| compound | symmetry | case | theory | remark | result |
|---|---|---|---|---|---|
| bixbyite Y₂O₃ | - | Ge–Hf defect pair (Ge_{Y}–Hf_{Y}), charge -1, spin 1/2, on the Y site with 6 O at a mean 2.28 Å and the Y site with 6 O at a mean 2.28 Å, about C1 symmetry, nucleus: O with 3 Y at 2.18 to 2.24 Å, 2.95 Å from the atom with the most spin | HSE | - | isotropic ¹⁷O hyperfine coupling a -9.85 MHz; axial ¹⁷O hyperfine coupling b (A∥ = a + 2b) -2.73 MHz; quadrupole coupling eQVzz/h of ¹⁷O -0.94 MHz; field-gradient asymmetry η 0.22; net spin on the atom (in its Voronoi cell) 0.023 electrons; net s spin on the atom (in its PAW sphere) 0.001 electrons |
| OsAl | Pm-3m, No. 221 | K diffusion by exchange with a vacancy, substituting for Al, as a complex with a vacant Al site | r²SCAN | in the lowest pair an atom of Os has filled the Al vacancy and left its own site empty | Bader charge of K (in the lowest state) 0.51 e; magnetic moment of K (in the lowest state) 0 μB; relaxation volume (in the lowest state) 8.2 Å³; shortest K-Al distance (in the lowest state) 2.70 Å; shortest K-Os distance (in the lowest state) 2.71 Å |
| adsorbed CH₃CH(CH₂)CH₃ on Al/Ru-terminated RuAl(110) | - | - | rev-vdW-DF2 | - | net Bader charge on the adsorbate -0.37 e; work function change on adsorption (one adsorbate per 1.01 nm²) -0.78 eV; highest harmonic wavenumber of the adsorbate 3014 cm-1 |
| GaN | - | Sc–vacancy defect pair (Sc_{Ga}–Vac_{N}), global-minimum configuration found for each charge state | HSE | not checked against measurements | change in formation energy at a hydrostatic volume change of -1.5% (charge +1, Fermi level at the valence band top) 50 meV; change in formation energy at a hydrostatic volume change of +1.5% (charge +1, Fermi level at the valence band top) -61 meV; change in formation energy at -2% biaxial strain in the (001) plane (charge +1, Fermi level at the valence band top) 209 meV; change in formation energy at +2% biaxial strain in the (001) plane (charge +1, Fermi level at the valence band top) -160 meV; change in formation energy at -1% strain under uniaxial stress along [100] in the most favourable orientation (charge +1, Fermi level at the valence band top) 51 meV; change in formation energy at +1% strain under uniaxial stress along [100] in the most favourable orientation (charge +1, Fermi level at the valence band top) -21 meV |
| gas-phase formation of W(C₂H₅)Br₄ and Al(C₂H₅)₂Br from WBr₅ and Al(C₂H₅)₃ via ligand exchange | - | - | PBE0-D3(BJ)//ωB97X-D3(BJ) | not checked against measurements; strong spin-orbit coupling is left out | reaction enthalpy at 298 K -92.6 kJ/mol |
| pristine MgO(100) | - | ordered monolayer of the amine C4H11N (R-NH2 → RNH2*, R = butyl), molecular coverage 3.25 nm⁻², 2 per periodic cell | BEEF-vdW on rev-vdW-DF2 geometries | not checked against measurements | reaction energy per molecule (from the uncoated surface and the gas, negative if favourable) -0.65 eV |
| penetration of atomic boron into the silicon-terminated (111) surface of NiSi₂ | - | 2.0 × 10¹⁴ B atoms/cm², migration from the most favorable site no deeper than 2.58 Å to the most favorable one 2.58–5.16 Å deep | rev-vdW-DF2 | not checked against measurements; a host atom moved far off its site; metastable, as a structure with a displaced host atom lies lower; a lower minimum on the outer side makes the barrier from there higher; the saddle leads to a state with a displaced host atom | overall barrier (without zero-point energy) 0.90 eV; zero-point correction to the barrier -0.03 eV; rate prefactor (300 °C) 7.9e+12 s⁻¹ |
| m-HfO₂ | - | W–H defect pair (W_{Hf}–Hᵢ), charge 0, spin 1/2, about C1 symmetry, nucleus: Hf with 7 O at 2.04 to 2.25 Å, 3.31 Å from the atom with the most spin | HSE | hardly checked against measurements for such a metal; the isotropic part lacks core polarization | isotropic ¹⁷⁷Hf hyperfine coupling a 7.05 MHz; axial ¹⁷⁷Hf hyperfine coupling b (A∥ = a + 2b) 0.35 MHz |